Simulation summary

clean Si(100) surface in the p(2×2) buckled-dimer reconstruction, etch step (*Si)2(*SiF)SiF → (*Si)2SiF2 + *Si (F moving from its neighbour; once the site has reacted with 1 F2), 1.18 nm² cell by r2SCAN+rVV10 => length of the new Si-F bond in the product 1.60 Å
amorphous SiO2 with 4.1 OH per nm², etch step (*O)2SiF2 + HF(g) + NH3(g) → (*O)SiF3 + *OH + NH3(g) (HF breaking the Si-O back bond, with NH3 as the proton's relay; once the site has reacted with 1 HF), at a site where one Si atom starts bonded to F at 1.57, F at 1.57, O at 1.61, O at 1.61 Å, 1.45 nm² cell by r2SCAN+rVV10 (remark: one patch of a glass that a learned potential made; one site of one small amorphous model; the surface is metastable, as it has a lower form) => length of the new Si-F bond in the product 1.56 Å, length of the new O-H bond in the product 0.96 Å
β-Si3N4(0001) with 6.0 NH2 and 6.0 NH per nm², etch step (*N)2(*NH)SiF + HF(g) → (*N)2SiF2···*NH2 (HF adding across the Si-N back bond (to *NH); biaxially strained by -4%), 1.38 nm² cell by r2SCAN+rVV10 => length of the new Si-F bond in the product 1.70 Å, length of the new N-H bond in the product 1.04 Å